Calculated properties

- PtSrZn (#187): r2SCAN elastic modulus c11 121 GPa, elastic modulus c12 80.6 GPa, elastic modulus c13 39.9 GPa, elastic modulus c33 70.8 GPa, elastic modulus c44 27.4 GPa
- K2Mg5Sn3 (I4/mmm): r2SCAN elastic modulus c11 51.5 GPa, elastic modulus c12 -0.1 GPa, elastic modulus c13 22.4 GPa, elastic modulus c33 31.8 GPa, elastic modulus c44 11.8 GPa, elastic modulus c66 12.8 GPa
- Ti3Ru4Zn (R-3m): r2SCAN elastic modulus c11 352 GPa, elastic modulus c12 162 GPa, elastic modulus c13 160 GPa, elastic modulus c33 345 GPa, elastic modulus c44 100 GPa, elastic modulus c14 7.4 GPa
- RuSnU (#189): r2SCAN elastic modulus c11 184 GPa, elastic modulus c12 106 GPa, elastic modulus c13 107 GPa, elastic modulus c33 203 GPa, elastic modulus c44 59.6 GPa
- MgZr₂ (#12): r2SCAN elastic modulus c11 112 GPa, elastic modulus c12 43.1 GPa, elastic modulus c13 47.7 GPa, elastic modulus c22 137 GPa, elastic modulus c23 45.5 GPa, elastic modulus c33 135 GPa
- Ag₂CuF₆Zn (#14): r2SCAN elastic modulus c11 109 GPa, elastic modulus c12 64.1 GPa, elastic modulus c13 71.7 GPa, elastic modulus c22 104 GPa, elastic modulus c23 65.3 GPa, elastic modulus c33 105 GPa
- Cu₅Zn₇Zr (#44): r2SCAN elastic modulus c11 191 GPa, elastic modulus c12 87.2 GPa, elastic modulus c13 89.3 GPa, elastic modulus c22 229 GPa, elastic modulus c23 68.0 GPa, elastic modulus c33 231 GPa
- Ti3NiRh2GaAl2 (Amm2): r2SCAN elastic modulus c11 246 GPa, elastic modulus c12 118 GPa, elastic modulus c13 112 GPa, elastic modulus c22 284 GPa, elastic modulus c23 136 GPa, elastic modulus c33 282 GPa
- CaLaNi (#63): r2SCAN elastic modulus c44 20.8 GPa, elastic modulus c55 8.7 GPa, elastic modulus c66 12.0 GPa
- MnNiSb₄ (#10): r2SCAN elastic modulus c44 34.1 GPa, elastic modulus c55 61.6 GPa, elastic modulus c66 48.8 GPa, elastic modulus c15 -5.8 GPa, elastic modulus c25 0.2 GPa, elastic modulus c35 4.6 GPa
- Cu₃LaSr (#63): r2SCAN elastic modulus c44 11.6 GPa, elastic modulus c55 13.2 GPa, elastic modulus c66 13.8 GPa
- Si₃SnSr₄ (#25): r2SCAN elastic modulus c44 27.7 GPa, elastic modulus c55 26.7 GPa, elastic modulus c66 44.5 GPa